Computed values

* thermal ALD of CoSi2 on Si-terminated CoSi2(111) from Co(iPr-amd)2, then Si2Cl6, then H2, doses: 10 Pa for 2 s then 100 Pa for 10 s then 100 Pa for 10 s, with 5 s purges, iPr-amd: N,N'-diisopropylacetamidinate: a mean-field microkinetic model on r2SCAN+rVV10//rev-vdW-DF2 (worse than guessing on published processes) (remark: this model missed its lab check; growth from the precursor alone may be false; the precursor already loosens a ligand as it lands; the model has no sink for the precursor's carbon, so any that stays limits growth; the precursor may be bound too weakly, as this method favours another spin; saturation is unsure, as dense layers rebuild the surface; self-limited growth, off the film's composition, with solid C favoured) net Co atom uptake per ALD cycle at 300 °C 0.92 atoms/nm², net Si atom uptake per ALD cycle at 300 °C 0.12 atoms/nm²
* thermal atomic layer deposition of CoSi on the Co/Si-terminated (100) surface of CoSi by sequential exposure to Co(acac)3, SiCl4 and H2, doses: 10 Pa for 2 s then 100 Pa for 10 s then 100 Pa for 10 s, with 5 s purges, acac: acetylacetonate: a mean-field microkinetic model on optB88-vdW//rev-vdW-DF2 (worse than guessing on published processes) (remark: this model missed its lab check; the model has no sink for the precursor's carbon, so any that stays limits growth; some by-products' volatility is assumed; no growth of CoSi, with solid SiC favoured; that may be false, as this functional puts deposition too far uphill; not yet steady) net Co atom uptake per ALD cycle at 200 °C 0.00 atoms/nm², net Si atom uptake per ALD cycle at 200 °C 0.013 atoms/nm²